When Li on Pb's site in galena (PbS) in Fm-3m is calculated with r²SCAN+rVV10 with HSE06 band edges (remark: this method missed its lab check), the most positive stable charge state is 0.00 e and the lowest stable net charge is -1 e.

When vacancy-compensated Ga-doped ZrO2 (monoclinic, P21/c) with 12.5% Ga on cation sites and 3.12% vacancies on O sites (ε_xx = ε_yy = -2% referred to the polar phase's (111) plane, this phase's own lowest-energy orientation, one SQS realization, Zr28Ga4O62) is calculated with r²SCAN+rVV10 (remark: the monoclinic phase is strongly distorted), the mean bond length around Ga is 1.924 Å.

When the removal of one surface atom as H2O(g) on InGaZnO4 (amorphous, initially bare) after HBr adsorption to a surface coverage of 7.7 per square nanometer (1.16 nm² supercell) is calculated with RPBE//r²SCAN+rVV10 (remark: not checked against measurements; a rebuilt layer, which a real surface needn't reach; an upper bound; one patch of a glass that a learned potential made), the lowest-energy removal cost among the sites examined, any ligands taken off the surface is 0.27 eV.

We ran HISS on amorphous indium tin zinc oxide (In:Sn:Zn = 4:1:1 in atomic ratio) with interstitial hydrogen (mean across sites) (remark: a learned potential made the glass; leaves out levels buried in the valence band, so may be too shallow) and found that its occupied Kohn-Sham level of H relative to the CBM, charge state -1 is -2.20 eV.

When a substitutional Ti impurity at the Al site paired with interstitial H (Ti(Al)–H(i)) in wurtzite AlN in P63mc, #186 (total spin moment of 1 μB in the +1 charge state and 0 μB in the 0 charge state, with a metastable structure in the +1 charge state) is calculated with HISS + one-dimensional multiphonon theory with HSE06 coupling (remark: one charge is never the lowest (negative U); such values missed their lab check badly, and real capture can be far faster), the direct multiphonon-emission cross section for valence-band hole capture at 300 K, q = 0 is 2.2e-16 cm².

When an O atom (bonded to 2 Ga and 1 Zn at 1.85 to 1.97 Å) in a-GaZnO (Ga:Zn = 1:5) (defect-free quenched configuration #5) is calculated with r²SCAN (remark: such values missed their lab check; a learned potential made the glass), the NQCC C_Q for ¹⁷O is 5.44 MHz and the η (EFG) is 0.75.

We ran r²SCAN ΔSCF on the nearest metal to an H on metal at an O vacancy holding one H (charge -1; with two electrons trapped on metals) in a-InZnO (In:Zn = 5:1) (remark: not checked against measurements; a learned potential made the glass; most sites may ionize in a larger cell; some sites aren't minima in HSE06; most sites are probably less stable than at charge +1) and found that its 1σ spread of the In 3d core-level binding-energy shift over 11 sites where that atom is In is 0.29 eV.

We ran PBEsol on HSE06 geometries on a substitutional Ru impurity at the Zr site (Ru(Zr)) in baddeleyite (ZrO2) (charge -3, spin 1/2, about C1 symmetry, nucleus: O with 2 Zr at 1.92 to 2.00 Å, 2.89 Å from the atom with the most spin) (remark: this charge is never the stable one) and found that its ¹⁷O isotropic hyperfine coupling constant is -1.67 MHz, its anisotropic ¹⁷O hyperfine coupling constant b (A∥ = a + 2b) is -0.61 MHz and its ∫(ρ↑ − ρ↓) dV over the atom's Voronoi cell is 0.004 electrons.

When the second intermediate in the aqueous cleavage of the W-O bond of WO2(OH)-OWO2OH (a cluster model of WO3) by F⁻ (4 further explicit waters, etchant at 1 mol/L, a path on which the metal first binds the new group; at this point: with the bond whole and a new group other than water on the metal) is calculated with B3LYP-D4/C-PCM, the W-O bond distance (bond to the leaving group) is 2.174 Å, the length of the new W-F bond is 1.958 Å and the angle of the new bond relative to the bond to the leaving group is 79 degrees.

When Mg on Si's site next to interstitial F in 4H-SiC in P63mc (4H polytype, charge 0, Cs symmetry) is calculated with PBEsol at r²SCAN's lattice, the F-C bond distance at the defect site is 1.443 Å and the Mg-F bond distance at the defect site is 1.788 Å.

We ran r²SCAN+rVV10 on CH4 on β-Si3N4(0001) with 6.0 Si-H and 6.0 NH per nm² (0.67 intact molecules per nm²) and found that its shortest adsorbate-surface H···H contact (non-bonded) is 2.16 Å and its largest adsorption-induced change in C-H bond length is 0.002 Å.

We ran DD-r²SCAN on a substitutional W impurity at the In site (W(In)) in zinc-blende InP in F-43m, #216 (M_tot = 2 μ_B at q = +1, M_tot = 1 μ_B at q = 0) (remark: such barriers missed their lab check, and real ones can be far lower) and found that its electron capture barrier from Marcus theory (initial charge state +1) is 0.05 eV.

We ran r²SCAN on Cu on Zr's site at the coherent twin boundary through the cations on (111) in ZrN in Fm-3m and found that its Bader charge of Cu at the site nearest the fault plane is 0.54 e, its nearest-neighbour distance of Cu at the site closest to the fault plane is 2.131 Å, its QTAIM charge of Cu at a site remote from the fault is 0.62 e, its shortest interatomic distance to Cu at a site far from the fault is 2.104 Å and its relaxation volume far from the fault is -1.4 Å3.

We ran HSE06 on r²SCAN geometries on Au_Al at the Sb core of the 90° Shockley partial dislocation in AlSb in F-43m, #216 (Burgers vector 1/6⟨112⟩, line along ⟨110⟩, glide plane (111), core structure: glide set, with the double-period reconstruction, one defect per 17.5 Å of line) (remark: not checked against measurements) and found that its stable q (core site, E_F − E_V = E_g/2) is -2 e, its lowest-formation-energy charge state in the bulk crystal, E_F at midgap is -2 e, its (+1/0) transition level above the bulk valence band maximum for the defect in bulk material is 0.07 eV, its (0/-1) transition level above the bulk valence band maximum for the defect in bulk material is 0.40 eV and its (-1/-2) transition level above the bulk valence band maximum for the defect in bulk material is 0.74 eV.

We ran PBEsol on r²SCAN geometries on Y on Al's site in IrAl in Pm-3m (remark: not checked against measurements) and found that its defect formation energy of dissolved Y, chemical potentials fixed by bulk Y and bulk Al is 1.53 eV.

When a dangling bond on an N atom bonded to two Si and one Ga, near Si3N4/polar-Al0.25Ga0.75N interfaces (1.4 Å into the amorphous Si3N4 from interface 1, the metal face, (0001), of Al0.25Ga0.75N against Si3N4, total charge 0, reaction: N-H + H′2 → N-H′ + HH′) is calculated with HISS (remark: one path at one site in one model; not checked against measurements), the E_a (forward) is 1.97 eV, the activation energy of the reverse reaction is 1.97 eV and the energy difference between final and initial states, E_f − E_i is 0.00 eV.